Simulation summary

compound  case  theory  remark  ¹⁷O C_Q [MHz]
a-InGaZnO4 obtained at a quenching rate of 270 K ps⁻¹  O atom (bonded to 1 In and 2 Ga; 2.85 Å from the defect) at an O vacancy (charge 0; the missing O was bonded to 1 In and 2 Ga; nearest metals Ga at 1.4 Å, Ga at 1.5 Å, In at 2.3 Å, In at 3.3 Å and In at 3.7 Å)  HSE06 on r2SCAN geometries  such values missed their lab check; a learned potential made the glass; includes a lasting rearrangement of the glass  5.00